Simulation summary

We ran EAM (force field) on Co<sub>4</sub>NiCu<sub>5</sub> (Cm) and found that its lowest q = 0 optical phonon frequency ν<sub>opt</sub> (minus sign if imaginary) is 81.43 cm⁻¹.